DFT results

Calculations on the (100) rutile-type WO2 surface (7.5 Å thick film) with GGA-PBE yield a density of states within about 0.2 eV of the Fermi level of 0.410 states/eV per atom.
With vdW-DF, we obtain for a neutral silicon vacancy defect (3-fold site) in LaMnSi2 (Cmcm, orthorhombic) (periodic cell with 32 atoms) a density of states within about 0.4 eV of the Fermi level of 0.561 states/eV per atom, a spin polarisation near the Fermi level of -20.59 %, a net spin moment of the cell of 14.72 μB and a largest spin moment on one atom of 1.857 μB.